Simulation summary

RPBE gives interstitial F at the B20 CoSi(001)/N-terminated TiN(111) interface (one solute atom per 1.15 nm², matched at 6:15 surface cells, rotated by 0°, TiN strained by 1.5% and -2.4%) (remark: not checked against measurements; an idealized interface, with no sites tried inside the TiN; the host has moments that may be an artifact; the interface was relaxed in a higher electronic state) a minimum segregation energy over all sites, referenced to an interstitial site in bulk CoSi (negative = attractive) of -3.50 eV.
DFT-PBEsol predicts that interstitial N at the coincidence interface of B20 CoSi(001) with Ru(0001) (one solute atom per 0.96 nm², matched at 5:15 surface cells, rotated by 11.6°, Ru strained by 2.5% and -1.4%) (remark: not checked against measurements; an idealized interface, with no sites tried inside the Ru; the interface was relaxed in a higher electronic state) has a minimum segregation energy over all sites, referenced to an interstitial site in bulk CoSi (negative = attractive) of -2.33 eV.